First-principles data

Calculations on HgCd₂Se₂S (Imm2, orthorhombic) with HSE06 yield a computed smallest direct band-gap energy E_g,dir of 1.09 eV and a computed electronic band gap E_g with SOC included of 1.01 eV.
Calculations on Dy4Te3S4 (C2/m) with HSE06 (remark: 4f levels left out) yield a computed smallest direct band-gap energy E_g,dir of 2.12 eV and a computed electronic band gap E_g with SOC included of 2.04 eV.
Calculations on Zr2Se3S3 (Pm) with HSE06 yield a computed smallest direct band-gap energy E_g,dir of 1.35 eV.
With HSE06, we obtain for NaSnO(AsO₄) (C2/c, monoclinic) a computed smallest direct band-gap energy E_g,dir of 4.20 eV, a computed electronic band gap E_g with SOC included of 4.18 eV, a volumetric mass density of 4.79 g/cc and an E_hull (compound itself excluded from the hull) of -16 meV/atom.
Calculations on Hg4MnTe4S (I-4) with HSE06 yield a computed smallest direct band-gap energy E_g,dir of 0.71 eV.
With HSE06, we obtain for Mg₂CdS₃ (Fdd2, orthorhombic) a computed smallest direct band-gap energy E_g,dir of 3.57 eV, a computed electronic band gap E_g with SOC included of 3.55 eV, a volumetric mass density of 3.02 g/cc and an E_hull (compound itself excluded from the hull) of 15 meV/atom.
With HSE06, we obtain for Ca₂BeAsP (C2/m, monoclinic) a computed smallest direct band-gap energy E_g,dir of 1.62 eV.
Calculations on Bi₄P₂Te₃ (P3̄m1, trigonal) with HSE06 yield a computed smallest direct band-gap energy E_g,dir of 0.39 eV and a computed electronic band gap E_g with SOC included of 0.06 eV.